r2SCAN+SOC gives the (0001) surface of Rh₂Al₃ intermetallic (P-3m1) (t_film = 10.2 Å) a density of electronic states g(E) within roughly 0.2 eV on either side of the Fermi level of 0.496 states/eV per atom.